Simulation summary

[PBEsol on r²SCAN geometries] tungsten carbide W2C (P-31m, #162), chromium dopant on a tungsten site (CrW): Cr site moment, m(Cr) = 1.05 μB
[PBEsol on r²SCAN geometries] titanium silicide Ti5Si3 (P6_3/mcm, #193), vacancy-assisted chromium migration, substitutional on the Ti site, paired with V_Ti: magnetic moment of Cr at the transition state = 2.32 μB
[PBEsol on r²SCAN geometries] TiAlN2 (I41/amd), Cr migration by the interstitial mechanism, an ordered alloy: magnetic moment of Cr at the transition state = 0 μB
[PBEsol on r²SCAN geometries] titanium silicide TiSi2 (Fddd, #70), chromium dopant on a silicon site (CrSi): Cr site moment, m(Cr) = 0.68 μB
[optB86b-vdW on r²SCAN geometries] vanadium nitride V2N (P-31m, #162), chromium dopant on a vanadium site (Cr_V): Cr site moment, m(Cr) = 0 μB
[PBEsol on r²SCAN geometries] TiAl3 (I4/mmm), Cr migration by the vacancy mechanism, starting from Cr on Al's site and a vacancy of Al, whose lowest pair has Cr moved to Ti's site: magnetic moment of the chromium atom in the minimum-energy configuration = 1.45 μB